Calculated properties

compound; method; remark; E_seg relative to the same defect in bulk TaN (negative = bound) [eV]
diffusion of the pair of substitutional Al and a vacancy on Ta sites along the Σ7 (21-30) twin boundary in WC-type TaN; PBEsol; "not checked against measurements; not relaxed in its magnetic state"; -1.00